Computed values

Formula  Symmetry  Case  Method  On-site force constant (stiffest axis, with all other atoms held) [eV/Å²]  On-site force constant (middle axis, with all other atoms held) [eV/Å²]  On-site force constant (softest axis, with all other atoms held) [eV/Å²]  Harmonic zero-point energy with H less that with D [meV]
wurtzite AlN  P63mc  vacancy of N next to interstitial H, charge -2, Cs symmetry, atom: the defect's H, with 3 Al as neighbours  r2SCAN meta-GGA  16.4  7.46  4.86  84